{"formula": "amorphous In-Ga-Zn oxide (In:Ga:Zn = 2:1:3)", "case": "O atom (bonded to 2 In and 2 Zn; 3.05 Å from the defect) at an O vacancy holding two H (charge 0; as two H on metals; the missing O was bonded to 1 Ga and 3 Zn; nearest metals Zn at 1.9 Å, Zn at 2.0 Å, Zn at 2.5 Å, Ga at 3.2 Å and Zn at 3.3 Å)", "xc": "r2SCAN", "remark": "not checked against measurements; a learned potential made the glass; with the core hole its sign may differ", "initial-state O 1s core-level binding energy shift relative to the O average in the defect-free film [eV]": -0.30, "initial-state ΔBE(O 1s) vs. the same atom without the defect [eV]": -0.05}
{"formula": "amorphous Ga-Zn-O with Ga:Zn = 1:1", "case": "O atom (bonded to 2 Ga and 1 Zn; 3.35 Å from the defect) at interstitial H (charge +1; as a hydroxyl; nearest metals Ga at 2.4 Å, Zn at 2.5 Å, Ga at 2.6 Å, Zn at 3.1 Å and Zn at 3.1 Å)", "xc": "r2SCAN", "remark": "not checked against measurements; a learned potential made the glass; includes a lasting rearrangement of the glass; without the cell's charged background, about 0.2 eV higher per unit of positive charge; with the core hole its sign may differ", "initial-state O 1s core-level binding energy shift relative to the O average in the defect-free film [eV]": 0.16, "initial-state ΔBE(O 1s) vs. the same atom without the defect [eV]": -0.01}